Crystal, Space group, System, Functional, Result
AlB2-type NbB2, P6/mmm, +3.6% shear strain between [11-20] and [0001], HSE06, density of electronic states g(E) within roughly 0.2 eV on either side of the Fermi level 0.277 states/eV per atom; Fermi velocity averaged over the Fermi surface 9.866 10⁵ m/s; strain energy E_s 8.613 meV/atom; shear stress τ 8.798 GPa
Lu2CuAu, Fm-3m, on the lattice of Y2CuAu, PBEsol, density of electronic states g(E) within roughly 0.2 eV on either side of the Fermi level 0.533 states/eV per atom; Fermi velocity averaged over the Fermi surface 5.065 10⁵ m/s
Ru7Pd, Im-3m, -, v2-sregTM, density of electronic states g(E) within roughly 0.2 eV on either side of the Fermi level 1.992 states/eV per atom
Ta2CoIr3, "R-3m, No. 166", -, AM05, density of electronic states g(E) within roughly 0.2 eV on either side of the Fermi level 1.282 states/eV per atom
MgHfAu2Si2, "P-6m2, No. 187", -, PBEsol, density of electronic states g(E) within roughly 0.2 eV on either side of the Fermi level 0.271 states/eV per atom; Voigt–Reuss–Hill shear modulus 69.36 GPa; polycrystalline Young's modulus (Hill) 176.2 GPa; C11 256.7 GPa; C12 120.8 GPa; C13 67.82 GPa
Y2CuAgSn, "Amm2, No. 38", -, PBEsol, density of electronic states g(E) within roughly 0.2 eV on either side of the Fermi level 0.715 states/eV per atom; Voigt–Reuss–Hill shear modulus 32.05 GPa; polycrystalline Young's modulus (Hill) 84.63 GPa; Hill-averaged Poisson ratio 0.320; longitudinal wave speed c_L in a polycrystal 4.116 km/s; transverse elastic wave velocity in the polycrystal 2.116 km/s
Sb2Se, "P4/nmm, No. 129", -, r2SCAN+D3(BJ), density of electronic states g(E) within roughly 0.2 eV on either side of the Fermi level 0.375 states/eV per atom
Gd2MnCo2, "Immm, No. 71", -, PBEsol, density of electronic states g(E) within roughly 0.2 eV on either side of the Fermi level 1.077 states/eV per atom; near-E_F spin polarization 37.17 %; largest local magnetic moment (spin contribution) 7.154 μB
Rh3Sn, "P6_3/mmc, No. 194", -, HSEsol, density of electronic states g(E) within roughly 0.2 eV on either side of the Fermi level 0.505 states/eV per atom
TiSnS3Se, Pm, -, LDA (VWN), density of electronic states g(E) within roughly 0.2 eV on either side of the Fermi level 0.294 states/eV per atom
La2CuSi, Fm-3m, -, MS0, density of electronic states g(E) within roughly 0.2 eV on either side of the Fermi level 0.847 states/eV per atom; Fermi velocity averaged over the Fermi surface 2.742 10⁵ m/s
NiSiGe, "Pmn2_1, No. 31", -, HSE06, density of electronic states g(E) within roughly 0.2 eV on either side of the Fermi level 0.230 states/eV per atom
CoNi5, P-6m2, -, PBEsol, density of electronic states g(E) within roughly 0.2 eV on either side of the Fermi level 1.555 states/eV per atom; near-E_F spin polarization -79.02 %; Voigt–Reuss–Hill shear modulus 96.51 GPa; polycrystalline Young's modulus (Hill) 254.1 GPa; C11 380.7 GPa; C12 170.3 GPa
AgSO4, I-4, -, r2SCAN, density of electronic states g(E) within roughly 0.2 eV on either side of the Fermi level 0.610 states/eV per atom
Ta2WCo, Fm-3m, -, r2SCAN+SOC, density of electronic states g(E) within roughly 0.2 eV on either side of the Fermi level 0.511 states/eV per atom; largest local magnetic moment (spin contribution) 1.461 μB; maximum magnitude of the site-projected orbital moment 0.100 μB
AuPd, "I4_1/amd, No. 141", at the lattice parameters of PtPd, HSE06, density of electronic states g(E) within roughly 0.2 eV on either side of the Fermi level 0.223 states/eV per atom
LuZn, "Pm-3m, No. 221", at the lattice parameters of ScZn, r2SCAN, density of electronic states g(E) within roughly 0.2 eV on either side of the Fermi level 0.692 states/eV per atom; Fermi velocity averaged over the Fermi surface 4.745 10⁵ m/s
Hf2Ti2CN3, "Pmm2, No. 25", -, WC, density of electronic states g(E) within roughly 0.2 eV on either side of the Fermi level 0.359 states/eV per atom
AuIn2, "Fm-3m, No. 225", -, r2SCAN, density of electronic states g(E) within roughly 0.2 eV on either side of the Fermi level 0.330 states/eV per atom; Fermi velocity averaged over the Fermi surface 12.17 10⁵ m/s
AlScIrPt, "F-43m, No. 216", at the lattice parameters of MgScIrPt, r2SCAN+rVV10, density of electronic states g(E) within roughly 0.2 eV on either side of the Fermi level 0.568 states/eV per atom; Fermi velocity averaged over the Fermi surface 5.367 10⁵ m/s; direction-averaged Drude plasma frequency 5.834 eV; (ρλ)_avg over directions 9.500 10⁻¹⁶ Ω m²
Co4HfNbSi4, "Cmmm, No. 65", "+2.4% uniaxial deformation along [100], cell otherwise fixed", v2-sregTM, density of electronic states g(E) within roughly 0.2 eV on either side of the Fermi level 0.484 states/eV per atom
InGeTe2, "R-3m, No. 166", "+1% uniaxial deformation along [1-100], cell otherwise fixed", PBEsol, density of electronic states g(E) within roughly 0.2 eV on either side of the Fermi level 0.420 states/eV per atom; Fermi velocity averaged over the Fermi surface 7.443 10⁵ m/s; strain energy E_s 0.679 meV/atom; σ_uniaxial (tensile > 0) 0.771 GPa
Sc2InSb, "R-3m, No. 166", -, r2SCAN, density of electronic states g(E) within roughly 0.2 eV on either side of the Fermi level 0.422 states/eV per atom; Fermi velocity averaged over the Fermi surface 5.539 10⁵ m/s
CoNiSi2, "Pmn2_1, No. 31", -, rSCAN, density of electronic states g(E) within roughly 0.2 eV on either side of the Fermi level 0.306 states/eV per atom